| compound | symmetry | case | method | remark | result |
|---|---|---|---|---|---|
| TiSnSe2Te2 | No. 10 | freestanding sheet, 1-layer slab | r2SCAN+D3(BJ) | doubtful: the k-mesh, or the interpolation on it, may be too coarse | near-Fermi-level density of states (DOS, window half-width ≈ 0.2 eV) 0.253 states/eV per atom |
| LaYO3 | R-3 | Zr substituting for Y, 1 in 6 | SOGGA | - | net spin magnetisation per cell 0.956 μB; maximum local spin moment 0.129 μB |
| Hf3Si2 | No. 127 | In_Si defect, 1 of 12 replaced | DFT-PBEsol | - | ΔE_sub 2.29 eV |
| Cr5Te4Se4 | C2/m | Br substituting for Te, 1 in 8 | DFT-PBEsol | - | unit-cell parameter a 11.97 angstrom; b-axis lattice constant 7.470 angstrom; unit cell dimension c 8.260 angstrom; ⟨d⟩ from the doped site to its 4 NNs 2.675 angstrom; relative change in volume per atom 0.510 % |
| TiCo3 | - | (0001)-oriented film, film thickness ~8 Å | DFT (LDA) | - | WF 5.11 eV |
| RhCu2Al3 | No. 164 | - | DFT-PBEsol | without LO-TO splitting | highest phonon wavenumber at q = 0 (without LO–TO splitting) 320 cm^-1 |
| Zr4Mo4CN7 | No. 6 | v_Mo× defect (site 3 of 4), supercell size: 32 atoms | r2SCAN+SOC | - | near-Fermi-level density of states (DOS, window half-width ≈ 0.4 eV) 0.356 states/eV per atom |
| MgPdF4 | No. 65 | (010)-oriented surface, film thickness 10.0 Å | DFT-PBEsol | - | WF 6.16 eV |
| SrMgGa4 | No. 191 | - | DFT-PBEsol | - | calculated energy band gap 0.00 eV |
| Cs4SSe | No. 166 | P_S defect, 1 of 4 replaced | PBEsol+D3(BJ) | - | net spin magnetisation per cell 1 μB; maximum local spin moment 0.705 μB |
| In6AlP2As5 | No. 8 | v_In× defect (site 4 of 6), 42-site supercell, all Δμ = 0 relative to the elemental phases | BEEF-vdW | doubtful: it includes the strain energy of another functional's geometry | formation energy 3.34 eV |
| Pt2Cu | I4/mmm | (001) surface, 5.6 Å film | DFT-r2SCAN | - | surface energy γ 2.02 J/m2 |
| MnPt4CoNi3 | No. 44 | - | DFT-r2SCAN | - | theoretical density 14.86 g/cc; average nearest-neighbor distance ⟨dNN⟩ 2.574 angstrom; unit-cell parameter a 3.725 angstrom; b-axis lattice constant 8.038 angstrom; unit cell dimension c 7.986 angstrom; mean bond length at the Ni site for 12-fold coordination 2.638 angstrom |
| La3AuAg3 | No. 44 | (100)-oriented surface, film thickness 9.3 Å | optPBE-vdW | - | WF 3.39 eV |
| chalcopyrite zinc silicon phosphide | No. 122 | Na_Zn defect, 1 of 8 replaced | WC | - | net spin magnetisation per cell 1 μB; maximum local spin moment 0.078 μB |
| HfAsP | No. 129 | (100)-oriented surface, film thickness 3.6 Å | DFT-r2SCAN | - | conduction band minimum below the vacuum level 4.63 eV |
| W2TiMoTe8 | No. 25 | Sb_Ti defect, 1 of 4 replaced | DFT-r2SCAN | - | near-Fermi-level density of states (DOS, window half-width ≈ 0.4 eV) 0.344 states/eV per atom |
| Ti4Zn2Al3Ga3 | Cm | - | r2SCAN+D3(BJ)-ATM | - | near-Fermi-level density of states (DOS, window half-width ≈ 0.4 eV) 0.428 states/eV per atom |
| Pd2CuAl | I4/mmm | (100) surface, 6.0 Å film | DFT-r2SCAN | - | surface energy γ 1.67 J/m2 |
| BeCdSe2 | No. 122 | (110)-oriented surface, film thickness 8.0 Å | DFT-r2SCAN | - | ionization potential (IP) 6.21 eV |
| MnBiS2Cl | No. 62 | (010)-oriented surface, film thickness 5.7 Å | DFT-HSE06 | not the ground state | conduction band minimum below the vacuum level 4.17 eV |
| Rb2PdAgF6 | No. 139 | Rb_i× defect, supercell size: 30 atoms | DFT (LDA) | - | near-Fermi-level density of states (DOS, window half-width ≈ 0.4 eV) 0.228 states/eV per atom |
| Nb4AuSiC2 | No. 187 | N_C defect, 1 of 8 replaced | DFT-PBEsol | - | ΔE_sub -0.96 eV |
| MnZnTi2O6 | No. 146 | In_Zn defect, 1 of 4 replaced | DFT-r2SCAN | doubtful: the run may have ended in a false, metastable or unconverged electronic or spin state | net spin magnetisation per cell 21 μB |